Simulation summary

| formula | symmetry | functional | result |
|---|---|---|---|
| Ba2SbBr | R-3m, no. 166 | r2SCAN meta-GGA | crystal density 4.62 g/cm3; formation energy with respect to competing phases 6 meV per atom; cohesive energy 3.78 eV per atom |
| La3Se2F2 | R-3m, no. 166 | r2SCAN meta-GGA | incompressibility 77 GPa |
| CaYCrNbO6 | Pc, no. 7 | r2SCAN meta-GGA | total magnetic moment per atom 0.00 μB/atom |
| HgZn3Se2S2 | C2, no. 5 | the study of doping limits (r2SCAN, against HSE06's band edges) | p-type doping limit above the VBM -0.18 eV; n-type doping limit below the conduction band minimum 0.03 eV |